First-principles data

DFT-PBE gives the (100) facet of Zn<sub>2</sub>SeTe (space group Pmn2<sub>1</sub>, no. 31) (slab thickness = 8.3 Å) an ionization energy of 5.43 eV.

PBE+D3(BJ) gives a two-dimensional structure of MoReS<sub>4</sub> (space group C2/m, no. 12) (2-layer) a cleavage energy of 0.59 J/m2.

DFT (r2SCAN) predicts that the (100) facet of K<sub>5</sub>Cl<sub>3</sub>Br<sub>2</sub> (space group C2/m, no. 12) (slab thickness = 13.3 Å) has an electron affinity of 2.12 eV.

DFT-PBE gives the (11-20) facet of VGe<sub>2</sub>Sb (space group R3m, no. 160) (slab thickness = 3.6 Å) an electron affinity of 4.39 eV.

rigid-ion Morse (force field) predicts that MgZn<sub>3</sub>Sn<sub>2</sub>O<sub>8</sub> (space group R-3m, no. 166) has a shear modulus (Hill average) of 49.87 GPa, a Young's modulus (Hill average) of 135.2 GPa, an energy of mixing from Zn2SnO4 and Mg2SnO4 in the Fd-3m structure of 0.675 meV/atom, a Poisson's ratio (Hill average) of 0.355, a longitudinal speed of sound in a polycrystal of 6.016 km/s and a transverse speed of sound in a polycrystal of 2.851 km/s.

Stillinger-Weber (force field) predicts that the (10-10) facet of Cd<sub>6</sub>S<sub>3</sub>TeSe<sub>2</sub> (space group P31m, no. 157) (slab thickness = 6.5 Å) has a surface energy of 0.80 J/m2.

PBE+D3(BJ) gives Al substituting for Ge (site 3 of 5) in Ge5SiN8 (space group Pm) (20% Al) a theoretical widest gap near the Fermi level of 2.453 eV and a theoretical gap between filled and empty levels of 0.000 eV.

DFT (LDA) predicts that Ti<sub>3</sub>W<sub>3</sub>Al<sub>2</sub>C<sub>4</sub> (space group P-3m1, no. 164) has a density of states within about 0.4 eV of the Fermi level of 0.414 states/eV per atom.

rev-vdW-DF2 predicts that chlorine incorporated on the selenium sublattice (Cl<sub>Se</sub>) (next to 3 Mo) in WMoSe<sub>2</sub>Te<sub>2</sub> (space group P3m1, no. 156) (1 out of 8) has a theoretical widest gap near the Fermi level of 0.433 eV and a theoretical gap between filled and empty levels of 0.000 eV.

rev-vdW-DF2 predicts that a two-dimensional structure of rhombohedral diantimony triselenide (1-layer slab) (remark: doubtful: it includes the strain energy of another functional's geometry) has a formation energy of -0.21 eV/atom.

DFT (r2SCAN) predicts that Cu<sub>3</sub>TaSe<sub>2</sub>S<sub>2</sub> (space group Cmm2, no. 35) has a theoretical band gap of 1.88 eV.

DFT-PBEsol predicts that the (110) surface of WMoSi4 (space group Imma) (5.9 Å film) has a work function of 4.91 eV.

MS2 gives the (100) facet of HfO<sub>2</sub> (hafnium(IV) oxide) (space group P4<sub>2</sub>/nmc, no. 137) (slab thickness = 5.3 Å) an electron affinity of 1.86 eV. Experiment gives HfO2 (phase not stated) an electron affinity of 2.7 eV.

DFT-PBEsol predicts that NbNO (space group C2/m, no. 12) has a formation energy of -1.84 eV/atom.

DFT (LDA) gives Se<sub>2</sub>S<sub>7</sub> (space group P1, no. 1) (remark: doubtful) a hole mass (harmonic mean over directions) of 0.558 m_e.

DFT-PBEsol gives YTaO4 (space group P21) a shortest distance between two atoms of 1.969 Å.

PBE+D3(BJ) gives the (11-20) surface of CdZn3S4 (space group P3m1) (9.8 Å film) an electron affinity of 3.55 eV.

DFT-PBEsol predicts that the (010) surface of ZrHfO4 (space group P21/m) (6.9 Å film) has a mean distance to the nearest neighbour of 1.975 Å, a distance between the film's outermost nuclei of 6.279 Å and a shortest distance between two atoms of 1.939 Å.

MACE-MPA-0 (machine-learned potential) gives Sr4HfZrTi2O12 (space group Pmm2) a volume of 13.6 Å³/atom.

DFT-PBE predicts that the (110) facet of zircon (ZrSiO<sub>4</sub>) (slab thickness = 4.7 Å) has a theoretical smallest direct gap of 3.963 eV.

DFT-PBEsol gives the (110) facet of Be<sub>2</sub>MnCo (space group Fm-3m, no. 225) (slab thickness = 3.7 Å) a mean distance to the nearest neighbour of 2.223 Å, a distance between the film's outermost nuclei of 2.121 Å and a shortest distance between two atoms of 2.171 Å.

AM05 gives a neutral scandium vacancy defect (Vac<sub>Sc</sub>) in Sc<sub>2</sub>YGaN<sub>4</sub> (space group Pmmm, no. 47) (supercell size: 32 atoms, reference: pure elements) (remark: doubtful: it includes the strain energy of another functional's geometry) a formation energy of 8.94 eV.

WC gives Sr2HfTiO6 (space group I4/m) (remark: doubtful) a mean electron effective mass of 0.78 m_e.

PET-OMat-S (machine-learned potential) predicts that In<sub>4</sub>SbP<sub>3</sub> (space group P-43m, no. 215) has a volume of 28.8 Å³/atom.